{"formula": "VTcBr2Cl4", "sg": "C2/m", "xc": "r²SCAN+U+rVV10", "largest atomic moment [μB]": 2.19, "magnetisation [T]": 0.00, "lead of parallel spins over the best other order [meV per magnetic atom]": -115}
{"formula": "Y2ScH3Te3", "sg": "P63/mmc", "xc": "G0W0@r²SCAN", "least direct gap by G0W0 from r2SCAN [eV]": 2.29, "excess of the least direct gap over the band gap by G0W0 from r2SCAN [eV]": 0.00}